Calculated properties

Calculations on hafnium zirconate (HfZrO₄) (P4̄m2, #115) (+1% uniaxial strain along [110]) with HSE06@PBE yield a computed minimum direct band gap of 6.274 eV.